DFT results

IrCo$_{3}$Ni$_{2}$ (P3m1), (11$\bar{2}$0) slab, 3.8 Å film by DFT-r2SCAN (remark: doubtful: it includes the strain energy of another functional's geometry) → γ$_{surf}$ 2.49 J/m2
SrRuFeGe2 (I-4m2), (100) surface, 8.2 Å film by DFT-r2SCAN → γ$_{surf}$ 1.25 J/m2
Mg$_{3}$Zn$_{2}$Sn (P4/mmm) by DFT-HSE06 (remark: doubtful) → mean density of states in a window of roughly ±0.4 eV centred on E$_{F}$ 0.276 states/eV per atom
Ag$_{2}$GeSSe$_{2}$ (Cmc2$_{1}$), (010) slab, 3.6 Å film by DFT-PBEsol → calculated lowest direct band-gap energy E$_{dir}$ 1.252 eV
SnWMoS$_{6}$ (Cm), freestanding sheet, 2 layers by HSE06+D3 → mean nearest-neighbour (NN) spacing 2.409 angstrom, vertical distance between the top and bottom atoms 10.16 angstrom, average layer spacing d$_{avg}$ 6.355 angstrom
CuAlTe$_{2}$ (I$\bar{4}$2d), Ir on the Cu site ($\mathrm{Ir_{Cu}}$), 1 in 8 by DFT-r2SCAN (remark: doubtful) → substitution energy E$_{sub}$ 2.33 eV
purple plague (AuAl2) (Fm-3m), Ag substituting for Au, 1 in 8 by SOGGA11 → mean density of states in a window of roughly ±0.4 eV centred on E$_{F}$ 0.300 states/eV per atom
scheelite-type CsTcO4 (I41/a), (001) surface, 13.9 Å film by DFT-r2SCAN → γ$_{surf}$ 0.14 J/m2
Co$_{2}$Ni$_{2}$CuRu$_{2}$ (Pm) by DFT-HSE06 (remark: doubtful: it includes the strain energy of another functional's geometry) → mixing energy relative to Co$_{2}$Ni$_{2}$Cu$_{3}$ and Co$_{2}$Ni$_{2}$Ru$_{3}$ in the R3m structure 32.09 meV atom⁻¹
Hf$_{5}$IrNi$_{2}$ (Fmmm), neutral Ni antisite on the Hf site ($\mathrm{Ni_{Hf}}$) (15-fold site), 32-atom cell by DFT-r2SCAN → average outward breathing displacement of the defect's nearest neighbours -0.040 angstrom, maximum host-atom displacement 0.333 angstrom
La2BiSbO8 (C2) by rSCAN (remark: doubtful: it includes the strain energy of another functional's geometry) → formation energy -2.41 eV atom⁻¹
Zr2N2O (C2/m), (010) surface, 8.5 Å film by PET-OMAD-S (machine-learned potential) → γ$_{surf}$ 1.22 J/m2
HgTeSe2 (C2/m), neutral Hg-on-Te antisite, 36-atom cell, from the pure elements by r2SCAN+D3(BJ) → energy of formation -0.19 eV
Ca$_{2}$ZnNAs (P2$_{1}$/m), (100) slab, 6.3 Å film by PBEsol+D3 → calculated E$_{g}$ 0.74 eV
Zr$_{6}$NiSi$_{5}$ (C2/m), close pair by DFT-PBEsol → mean density of states in a window of roughly ±0.4 eV centred on E$_{F}$ 0.591 states/eV per atom
Nb$_{3}$MoAl$_{2}$C$_{2}$ (P3m1), (11$\bar{2}$0) slab, 6.1 Å film by DFT-r2SCAN → mean nearest-neighbour (NN) spacing 2.221 angstrom, distance between the top and bottom atomic planes of the slab 4.684 angstrom, shortest interatomic distance 1.981 angstrom
12R-Ba$_{4}$ZrRu$_{3}$O$_{12}$ by DFT-PBEsol → mean density of states in a window of roughly ±0.4 eV centred on E$_{F}$ 0.444 states/eV per atom, spin polarization near the Fermi level -22.50 %, largest atomic spin magnetic moment 0.750 Bohr magnetons
L12 Ni$_{3}$Fe, Pt on the Fe site ($\mathrm{Pt_{Fe}}$), 1 in 8 by DFT-PBEsol → mean density of states in a window of roughly ±0.4 eV centred on E$_{F}$ 0.935 states/eV per atom, spin polarization near the Fermi level -56.01 %, net μ$_{spin}$ per cell 35.1 Bohr magnetons, largest atomic spin magnetic moment 2.920 Bohr magnetons
In2Al2PSb3 (Cm), (010) surface, 4.4 Å film by DFT-PBEsol → ionization potential 5.14 eV
ZnIn$_{2}$S$_{4}$, Hg on the In site ($\mathrm{Hg_{In}}$) (4-fold site) in a sheet, 1 in 8 by DFT-r2SCAN (remark: doubtful) → workfunction 5.91 eV
SrCa$_{5}$Ir$_{2}$O$_{12}$ (P1) by MACE-MPA-0 (machine-learned potential) → elastic-constant Debye temperature T$_{D}$ 366.7 K
Ca3Ga2O6 (I4/mmm), (101) surface, 11.1 Å film by DFT-PBEsol → calculated lowest direct band-gap energy E$_{dir}$ 2.299 eV
BaSr2Sc2O6 (I4/mmm), (101) surface, 4.0 Å film by DFT-HSE06 → γ$_{surf}$ 0.70 J/m2
Ca3Pt7Al2 (C2/m), neutral Ca vacancy (16-fold site), 36-atom cell, from the pure elements by PET-OMAD-S (machine-learned potential) (remark: doubtful: a label or description may not fit the structure that was computed) → energy of formation 2.55 eV